Formula & Space group & Case & Method & Remark & Result \\
\hline
SnMoSe$_4$ & - & Te dopant on a Se site ($\mathrm{Te_{Se}}$) (next to 2 Mo and 1 Sn) in a sheet, 1 in 24 & r2SCAN meta-GGA & - & substitution energy E$_{sub}$ 0.45 eV \\
TiPd2 & I4/mmm & - & N12 & - & DOS within ~0.4 eV of E$_F$ 0.668 states/eV per atom \\
AgCuZnSiTe4 & I-4 & Ga substituting for Si, 1 in 4 & r2SCAN meta-GGA & - & computed max. energy gap near E$_F$ 0.413 eV; computed electronic gap between occupied and empty levels 0.000 eV \\
Ru$_4$CoIr$_7$ & C2 & - & MACE-MPA-0 (machine-learned potential) & - & volume 14.0 Å³/atom \\
orthorhombic barium titanium oxide & - & Ce dopant on a Ba site ($\mathrm{Ce_{Ba}}$), 1 in 6 & DFT (PBEsol) & - & lattice parameter a 3.954 Å; unit cell dimension b 5.593 Å; c 5.597 Å; average distance from the dopant site to its 12 nearest neighbors 2.720 Å; change in average atomic volume -2.412 % \\
Nb$_2$W$_5$ & R$\bar{3}$m & (0001) facet, 19.3 Å film & r2SCAN meta-GGA & - & specific surface energy 3.65 J/m2 \\
Ge2STe & R3m & (11-20) surface, 6.0 Å film & revTPSS & - & valence band maximum below the vacuum level 4.73 eV \\
Fe$_8$Al$_7$Pt & Fd$\bar{3}$m & far pair & DFT (PBEsol) & doubtful & closest separation of the Pt atom pair 4.962 Å \\
Ta$_3$Ti$_2$VC$_6$ & P$\bar{1}$ & neutral N at an interstitial site ($\mathrm{N_{i}}$), 24-atom cell & r2SCAN meta-GGA & - & largest displacement of a host atom 0.366 Å \\
Y$_2$Ge$_3$N$_4$O$_3$ & - & (100) slab, about 8 Å thick (on the ordered crystal's own axes), with Sb for the outermost N & HSE06 hybrid DFT & - & computed E$_g$ (direct) 0.813 eV \\
BaRhB & P4/nmm & - & HSE06 hybrid DFT & doubtful: it includes the strain energy of another functional's geometry & formation energy per atom -0.52 eV/atom \\
Y$_2$Sc$_4$InN$_7$ & R$\bar{3}$m & neutral vacant Sc site ($\mathrm{Va_{Sc}}$) (site 2 of 2), 42-atom cell & DFT (PBEsol) & doubtful & M$_{tot}$ per cell 0.108 μ_B; largest atomic spin magnetic moment 0.018 μ_B \\